DFT results

DFT (PBE) gives orthorhombic LaGaO3 (Pnma) (remark: doubtful) an orientationally averaged effective hole mass (harmonic average) of 2.323 m₀.

DFT (PBE) predicts that scandium orthotantalate (ScTaO4) (P-4m2, no. 115) has an orientationally averaged effective hole mass (harmonic average) of 1.164 m₀.

optB86b-vdW predicts that Pb3Ti2SnO9 (Cm, no. 8) has an orientationally averaged effective hole mass (harmonic average) of 0.657 m₀.

DFT (r2SCAN) gives LaZrNO2 (Pmma, no. 51) (at 5 GPa) (remark: doubtful) an orientationally averaged effective hole mass (harmonic average) of 0.657 m₀.

DFT (PBEsol) gives Cd2Zn2S3Se (P3m1, no. 156) an orientationally averaged effective hole mass (harmonic average) of 0.304 m₀, a Hill shear modulus of 22.06 GPa, an aggregate Young's modulus Y (VRH) of 59.46 GPa, a C11 of 93.75 GPa and a C12 of 50.87 GPa.

DFT (PBE) gives hafnium germanate (HfGeO4) (P-4m2, no. 115) (on the lattice of HfVO4) (remark: doubtful) an orientationally averaged effective hole mass (harmonic average) of 2.052 m₀.

rev-vdW-DF2 gives alpha-Bi2SeO5 (Aem2, no. 39) (-4.5% biaxial strain in the (100) plane, other dimensions held) an orientationally averaged effective hole mass (harmonic average) of 1.470 m₀, a strain energy per atom of 32.87 meV/atom and an average in-plane stress (tensile positive) of -7.527 GPa.

revPBE predicts that PbSrSn2O6 (I-42m, no. 121) has an orientationally averaged effective hole mass (harmonic average) of 1.570 m₀.

vdW-DF-C09 gives PbSrTiSnO6 (P4/mmm, no. 123) (remark: doubtful) an orientationally averaged effective hole mass (harmonic average) of 1.264 m₀.

DFT (PBE) predicts that Ga2AlN3 (Cm, no. 8) (-4.5% biaxial strain in the (100) plane, other dimensions held) has an orientationally averaged effective hole mass (harmonic average) of 0.594 m₀, a strain energy per atom of 67.80 meV/atom and an average in-plane stress (tensile positive) of -23.06 GPa.

DFT-LDA predicts that β-InGaO3 (+0.8% biaxial strain in the (001) plane) (remark: doubtful) has an orientationally averaged effective hole mass (harmonic average) of 4.308 m₀.

DFT (r2SCAN) predicts that SnWO5 (Pm, no. 6) (remark: doubtful) has an orientationally averaged effective hole mass (harmonic average) of 2.091 m₀.

GLLB-SC gives TlCl (Cmcm) (+1% biaxial strain in the (100) plane) an orientationally averaged effective hole mass (harmonic average) of 0.543 m₀. Experimentally, unstrained TlCl (Pm-3m) has a hole mass of 0.58 m_e (along [100], polaron mass, X point, parallel to 100, cyclotron resonance).

DFT (r2SCAN) gives Mg4ZrSnO8 (P2/m, no. 10) (remark: doubtful) an orientationally averaged effective hole mass (harmonic average) of 2.418 m₀.

DFT (PBE) gives La2YAl3O9 (Cmmm) an orientationally averaged effective hole mass (harmonic average) of 0.867 m₀.

optB88-vdW gives LiInNCl (R3m, no. 160) (remark: doubtful) an orientationally averaged effective hole mass (harmonic average) of 0.397 m₀.

DFT (PBEsol) predicts that YLu2ScO6 (R3, no. 146) (-1% biaxial strain in the (11-20) plane) (remark: doubtful) has an orientationally averaged effective hole mass (harmonic average) of 1.202 m₀.

PBE+D3(BJ) predicts that Zr5S8Se2 (P-3m1, no. 164) has an orientationally averaged effective hole mass (harmonic average) of 0.316 m₀.

DFT (PBEsol) gives BST 50/50 (BaSrTi2O6) (Pm, no. 6) (+1.6% biaxial strain in the (100) plane) (remark: doubtful) an orientationally averaged effective hole mass (harmonic average) of 1.181 m₀.

DFT (PBE) predicts that Pb6CdZnSe8 (P2/m, no. 10) has an orientationally averaged effective hole mass (harmonic average) of 0.200 m₀.

DFT (PBEsol) gives Zr2SnSiO8 (I-4m2, no. 119) an orientationally averaged effective hole mass (harmonic average) of 2.916 m₀.

DFT-LDA predicts that orthorhombic ZnGeN2 (Pna21) (+4.5% biaxial strain in the (001) plane) has an orientationally averaged effective hole mass (harmonic average) of 0.391 m₀, a strain energy per atom of 53.11 meV/atom and an average in-plane stress (tensile positive) of 15.60 GPa.

DFT (PBE) gives Cs2PbSnCl6 (P4/mmm) an orientationally averaged effective hole mass (harmonic average) of 0.118 m₀.

optB86b-vdW predicts that SnGeSi14 (P-42m, no. 111) has an orientationally averaged effective hole mass (harmonic average) of 0.223 m₀.